r2SCAN predicts that GaYBa (space group #129) has a closest Y–Ga contact distance of 2.99 Å and a closest Ba–Ga contact distance of 3.32 Å.
r2SCAN+rVV10 predicts that SnBa2K4P4 (space group #9) has a closest Sn–P contact distance of 2.53 Å, a closest K–P contact distance of 3.17 Å and a closest Ba–P contact distance of 3.23 Å.
r2SCAN predicts that ZrMg (space group #59) has a shortest Zr–Zr bond length of 3.10 Å and a shortest Mg–Mg bond length of 3.11 Å.
r2SCAN+rVV10 predicts that C28H38Br2Cu2N2P2PtS2 (space group #2) has a closest H–C contact distance of 1.08 Å, a closest N–C contact distance of 1.15 Å, a shortest C–C bond length of 1.26 Å, a closest C–S contact distance of 1.75 Å, a closest C–P contact distance of 1.81 Å and a closest Cu–C contact distance of 1.98 Å.
r2SCAN gives Ca2Sr2Ba3 (space group #12) a closest Sr–Ca contact distance of 4.01 Å and a closest Ba–Ca contact distance of 4.19 Å.
r2SCAN predicts that AgCu3Sr2As4 (space group #115) has a closest Cu–As contact distance of 2.43 Å, a closest Ag–As contact distance of 2.63 Å and a closest Sr–As contact distance of 3.28 Å.
r2SCAN predicts that Pa3Li4NaSe8 (space group #166) has a closest Li–Se contact distance of 2.81 Å, a closest Pa–Se contact distance of 2.87 Å and a closest Na–Se contact distance of 2.94 Å.
r2SCAN gives Fe8TiSc3 (space group #160) a shortest Fe–Fe bond length of 2.46 Å, a closest Sc–Fe contact distance of 2.87 Å and a closest Ti–Fe contact distance of 2.87 Å.